DFT results

[r²SCAN + SOC] Zr₂Co₃Zn (R3̄m): orbital moment μ_L of Zr for spins parallel to the c axis = -0.012 Bohr magnetons, Zr orbital moment for magnetization along the a axis = -0.024 Bohr magnetons
[r²SCAN + SOC] SrFeRhP₂ (I4̄m2): orbital moment μ_L of Fe for spins parallel to the c axis = 0.020 Bohr magnetons, m_orb(Fe) for M ∥ [1 1̄ 0] = 0.061 Bohr magnetons
[r²SCAN + SOC] TiFeNiPt (Pmmm): orbital moment μ_L of Ti for spins parallel to the c axis = -0.015 Bohr magnetons, orbital moment μ_L of Fe for spins parallel to the c axis = 0.057 Bohr magnetons, orbital moment μ_L of Ni for spins parallel to the c axis = -0.002 Bohr magnetons, μ_orb of Ti (spins ∥ b) = -0.011 Bohr magnetons, μ_orb of Fe (spins ∥ b) = 0.063 Bohr magnetons
[r²SCAN + SOC] FeIr5 (P2/m): m_orb(Fe) for M ∥ [3 0 1̄] = 0.116 Bohr magnetons, m_orb(Fe) for M ∥ [203] = 0.078 Bohr magnetons
[r²SCAN + SOC] Fe₃ZnGe (R3̄m): orbital moment μ_L of Fe for spins parallel to the c axis = 0.050 Bohr magnetons, orbital moment μ_L of Zn for spins parallel to the c axis = -0.003 Bohr magnetons, Fe orbital moment for magnetization along the a axis = 0.059 Bohr magnetons, Zn orbital moment for magnetization along the a axis = -0.002 Bohr magnetons
[r²SCAN + SOC] FeIr₂ (I4/mmm): orbital moment μ_L of Ir for spins parallel to the c axis = -0.010 Bohr magnetons
[r²SCAN + SOC] Fe₆Pd₁₂Pt (R3̄): orbital moment μ_L of Fe for spins parallel to the c axis = 0.051 Bohr magnetons, Fe orbital moment for magnetization along the a axis = 0.059 Bohr magnetons
[r²SCAN + SOC] RbBaMnS₄ (P2₁/m): orbital magnetic moment of manganese with spins along [1 0 0.53] = -0.005 Bohr magnetons